Simulation summary

Task: estimate the r²SCAN+SOC result for a Ge-on-Si substitution (Ge_Si) (next to 3 Ni and 6 Ti) in hexagonal Ni1 Si1 Ti1 (space group P-62m) (site fraction 1/9).
Answer: substitutional energy 0.44 eV

Q: What does LDA give for Y substituting for Sr (site 2 of 3) in Sr5CaO6 (space group C2/m) (5% Y)?
A: The calculated max. energy gap near E_F is 3.127 eV and the calculated ε(lowest unoccupied) − ε(highest occupied) is 0.000 eV.

Q: What does r²SCAN+rVV10 give for the hexagonal Cu2 Sn3(0001) surface (space group P63/mmc) (12.6 Å thick) (remark: doubtful: it includes the strain energy of another functional's geometry)?
A: The specific surface energy is 0.86 J/m2.

Task: estimate the SevenNet-0 (machine-learned potential) result for triclinic Ba1 Ir1 O1 Pt1 S5 (space group P1).
Answer: bulk modulus 51 GPa

Task: estimate the AM05 result for the rhombohedral Al2 In3 P3 Sb2(11-20) surface (space group R3m) (4.2 Å thick) (remark: doubtful: it includes the strain energy of another functional's geometry).
Answer: specific surface energy 0.44 J/m2

Q: What does r²SCAN give for a Pb-on-Al substitution (Pb_Al) (next to 3 Ag, 6 Al and 3 Cu) in rhombohedral Ag2 Al4 Cu1 (space group R3m) (site fraction 1/16)?
A: The a is 2.937 Å, the c is 45.24 Å, the average distance from the impurity site to the 12 nearest atoms is 2.910 Å and the ΔV_atom/V_atom is 3.639 %.

Task: estimate the r²SCAN+rVV10 result for tetragonal As1 Pd4 Sn3 Sr2 (space group P-4m2).
Answer: DOS near E_F (about ±0.4 eV) 0.451 states/eV per atom

Task: estimate the r²SCAN result for the (101) surface of Ti4CoBi2 (space group I4/mcm) (4.4 Å film).
Answer: DOS near E_F (about ±0.2 eV) 0.992 states/eV per atom